First-principles data

At the r²SCAN+rVV10 level, the reaction Si-O + HF → Si-F + H-O of one molecule with one Si-O bond in porous OSG (SiCOH) network of composition Si27C18O45H54 with three Si atoms for every two methyl groups (for one 1.64 Å Si–O bond selected for low transition-state energy, attacked Si coordinated by 3 O and 1 C, leaving O by 2 Si, Si–O–Si angle 128°) (remark: not checked against measurements; the glass is a bond-switching model) shows an energy of the molecule beside the bond before it reacts (relative to the free gas and the empty glass) of -0.39 eV. According to rev-vdW-DF2 on r²SCAN+rVV10 geometries, the reaction Si-O + NH3 → Si-NH2 + H-O of one molecule with one Si-O bond in amorphous SiOCN with 11% H (modelled as Si40O40N18C10H14) (at one 1.68 Å bond picked for a low transition state, with the attacked Si bonded to 2 O, 1 N and 1 C, and the leaving O to 2 Si at an angle of 153° to the bond) (remark: not checked against measurements; the glass is a bond-switching model; other bonds change too) has an energy of the molecule beside the bond before it reacts (relative to the free gas and the empty glass) of -0.28 eV. At the rev-vdW-DF2 on r²SCAN+rVV10 geometries level, the reaction Si-H + HF → Si-F + H2 of one molecule with one Si-H bond in a-Si:H with 10 at.% H (H12Si108 model) (for a typical Si–H bond of 1.5 Å, d(Si–H) = 1.50 Å and d(Si–Si) = 2.35, 2.36, 2.36 Å at the attacked Si, departing H coordinated to 1 Si) (remark: not checked against measurements; a learned potential made the glass; some cells of the glass have a lower form) shows an energy of the molecule beside the bond before it reacts (relative to the free gas and the empty glass) of -0.18 eV. According to r²SCAN on r²SCAN+rVV10 geometries, the reaction Si-H + HBr → Si-Br + H2 of one molecule with one Si-H bond in amorphous hydrogenated silicon carbonitride (a-SiCN:H) containing 39 at.% hydrogen (Si36N22C28H54 model) (at one Si–H bond of length 1.5 Å chosen for a low saddle-point energy, with nearest neighbours 1 H, 2 N and 1 C for the attacked atom and 1 Si for the leaving atom) (remark: not checked against measurements; the glass is a bond-switching model) has an energy of the molecule beside the bond before it reacts (relative to the free gas and the empty glass) of -0.25 eV.